Computed values

Sc3NiZn2 in No. 164, at 3 GPa; r²SCAN; ΔV/V -2.981 %
Ba2NiAg3Si2 in No. 156, at 2 GPa; r²SCAN; ΔV/V -3.276 %
Bi2OS2 in No. 129, at 8 GPa; HSE06+D3; ΔV/V -9.383 %
W3VS6Se2 in No. 156, at 1 GPa; r²SCAN+D3(BJ); ΔV/V -2.043 %